Calculated properties

1. MnFe<sub>2</sub>Pd<sub>4</sub>Ni<sub>5</sub> (No. 25), (100) biaxial strain, ε = +2.4%: r²SCAN mean density of states in a window of roughly ±0.4 eV centred on E<sub>F</sub> 0.566 states/eV per atom, spin polarization near the Fermi level -49.60 %, max. atomic spin moment m<sub>s</sub> 3.972 μB
2. cubic yttrium(III) hydride, (001) biaxial strain, ε = -1.2%: r²SCAN mean density of states in a window of roughly ±0.2 eV centred on E<sub>F</sub> 0.051 states/eV per atom, strain energy per atom -0.036 meV atom⁻¹, mean in-plane stress (negative in compression) -0.094 GPa
3. ordered Hf<sub>0.25</sub>Ti<sub>0.75</sub>Si<sub>0.75</sub>Ge<sub>0.25</sub> (No. 6): PBEsol mean density of states in a window of roughly ±0.2 eV centred on E<sub>F</sub> 0.354 states/eV per atom
4. Zr<sub>5</sub>C<sub>2</sub>N<sub>3</sub> (No. 166), (0001) biaxial strain, ε = -1.5%: r²SCAN atomic volume 12.2 Å3/atom
5. W<sub>3</sub>SnC (No. 221): PBEsol (remark: without LO-TO splitting) ω<sub>max</sub>(Γ) 679 cm-1
6. zinc-blende gallium(III) antimonide (No. 216), under uniaxial strain of +1% in the [111] direction: LDA atomic volume 28.3 Å3/atom
7. ordered SnCd<sub>0.5</sub>Zn<sub>0.5</sub>O<sub>2</sub> (No. 123): PBE formation energy from the elements -0.87 eV/atom
8. full-Heusler Li<sub>2</sub>NaSb (No. 225): PET-OMAD-S+D3(BJ) (machine-learned potential) formation energy from the elements -0.66 eV/atom